Task: estimate the r²SCAN result for Rb2BaNb2O7 [C2/m].
Answer: electric field gradient Vzz at Rb 1.47 ×10²¹ V/m², rubidium electric field gradient (EFG) asymmetry parameter 0.01, size of the Rb NMR quadrupolar coupling CQ 4.74 MHz, highest zero-field quadrupole resonance frequency of the Rb nuclei 2.37 MHz, electric field gradient Vzz at Ba 2.42 ×10²¹ V/m² and barium electric field gradient (EFG) asymmetry parameter 0.07

Q: What does r²SCAN give for CaPd2Ge [Pnma]?
A: The average volume per atom is 18.4 Å^3/atom.

Q: What does r²SCAN give for LaYIr2P2O2 [P4mm]?
A: The elastic tensor component C11 is 269 GPa, the elastic tensor component C12 is 116 GPa, the elastic tensor component C13 is 74.3 GPa, the elastic tensor component C33 is 149 GPa, the elastic tensor component C44 is 37.0 GPa and the elastic tensor component C66 is 117 GPa.

Task: estimate the r²SCAN result for CaZn2Al2 [P4/nmm].
Answer: average Bader volume per Ca atom 14.5 Å³, average Bader volume per Zn atom 25.0 Å³ and average Bader volume per Al atom 15.8 Å³